DFT results

In$_{2}$AlGaP$_{3}$As (Cm)
functional: AM05
remark: doubtful: it includes the strain energy of another functional's geometry
alloy formation enthalpy from the Cm parent compounds In$_{2}$Ga$_{2}$P$_{3}$As and In$_{2}$Al$_{2}$P$_{3}$As: 2.667 meV/atom